First-principles data

Q: What does WC give for monoclinic In4Sb3I3 (P2/m) (biaxial ε_∥ = -2.25%, (001) plane)?
A: The density of states at the Fermi level is 0.342 states/eV per atom, the energy relative to the unstrained cell is 4.790 meV/atom and the mean in-plane stress, positive in tension is -1.129 GPa.

Q: What does rigid-ion Morse (force field) give for BaSr2Ti3O9 (P-3m1) (-0.5% biaxial strain in the (0001) plane)?
A: The energy relative to the unstrained cell is 0.705 meV/atom and the mean in-plane stress, positive in tension is -1.889 GPa.

Task: estimate the r²SCAN result for trigonal ordered ZnS0.625Se0.375 (P3m1) (biaxial ε_∥ = +2%, (0001) plane).
Answer: hole mass (harmonic mean over directions) 0.467 m_e, energy relative to the unstrained cell 7.144 meV/atom and mean in-plane stress, positive in tension 2.781 GPa

Task: estimate the rVV10 result for trigonal Mo2S2SeTe (P3m1) (biaxial ε_∥ = -0.5%, (0001) plane).
Answer: strain normal to the (0001) plane 0.251 %

Q: What does LDA give for MnNbO4 (Cmmm) (remark: not the ground state; doubtful)?
A: The volume is 10.1 Å³/atom.

Task: estimate the GW (G0W0 from PBE) result for Al2AsSb (Pmn21) (-3% uniaxial strain along [010]).
Answer: theoretical band gap 1.33 eV

Task: estimate the PBE+U result for Co4Ga2O7 (P63/mmc).
Answer: energy of formation -1.63 eV/atom

Task: estimate the GLLB-SC result for hexagonal cadmium sulfide (CdS) (P63mc) (with the lattice vectors of CdSe).
Answer: theoretical band gap 2.01 eV
In experiments on unstrained CdS (wurtzite, P63mc), the band gap is 2.41 eV (direct).

Q: What does rigid-ion Morse (force field) give for cubic perovskite barium titanate (+3.6% shear deformation between [110] and [001])?
A: The energy relative to the unstrained cell is 6.773 meV/atom and the shear stress is 4.702 GPa.

Task: estimate the CHGNet 0.3.0 (machine-learned potential) result for trigonal ordered AlP0.5Sb0.5 (P3m1) (uniaxial strain ε = -1% along [11-20]).
Answer: lowest optical phonon at the zone centre (negative if imaginary) 52.87 cm⁻¹

Q: What does LDA give for SnZnO2 (Pm)?
A: The theoretical band gap is 0.21 eV.

Task: estimate the rigid-ion Morse (force field) result for rock-salt zinc oxide (biaxial ε_∥ = +3%, (001) plane).
Answer: energy relative to the unstrained cell 15.47 meV/atom and mean in-plane stress, positive in tension 8.354 GPa